We ran HSE06 on a neutral vacant Ga site (site 2 of 2) in AlGa2CrO6 (#146) (40-site supercell, all Δμ = 0 relative to the elemental phases) (remark: doubtful: it includes the strain energy of another functional's geometry) and found that its formation energy is 7.90 eV. We ran r2SCAN on the (110) face of Mo2TiZr3N6 (#12) (film 8.9 angstroms in thickness) and found that its surface energy is 1.43 J/m2. When the (110) face of AlZr3N (#63) (film 12.8 angstroms in thickness) is calculated with r2SCAN, the density of states within about 0.2 eV of the Fermi level is 0.736 states/eV per atom. We ran r2SCAN on the (10-10) face of TiZr2N (#194) (film 11.0 angstroms in thickness) and found that its density of states within about 0.2 eV of the Fermi level is 1.131 states/eV per atom. We ran PBEsol+DMFT on CrMoWC3 (#156) and found that its largest lasting moment of a d shell in the paramagnet is 0.075 μB and its largest instantaneous moment of a d shell is 1.851 μB. We ran PET-OMAD-S (machine-learned potential) on Ga3Al3Zn2Ti4 (#8) and found that its shear modulus (Hill average) is 72.45 GPa, its Young's modulus (Hill average) is 177.6 GPa, its highest zone-centre vibration of the computed cell is 343.7 cm⁻¹, its energy of mixing from Ti2ZnAl3 and Ti2ZnGa3 in the Cmmm structure is -3.850 meV/atom, its Poisson's ratio (Hill average) is 0.226 and its longitudinal speed of sound in a polycrystal is 6.035 km/s. When the (10-10) surface of MgYAl (P63/mmc) (8.7 Å film) is calculated with r2SCAN, the surface energy is 1.48 J/m2. We ran LDA on Ir replacing Sn in A15 SnMo3 (#223) (1/8 substitution) (remark: doubtful: it includes the strain energy of another functional's geometry) and found that its substitution energy is -0.34 eV.